Computed values

Formula & Space group & System & Theory & Average DOS within approximately ±0.4 eV of the Fermi level [states/eV per atom] \\
\hline
SrTiPt$_{2}$Al & I-4m2 & point defect Ge$_{\mathrm{Al}}$, 1-in-5 replacement & OFR2 & 0.853 \\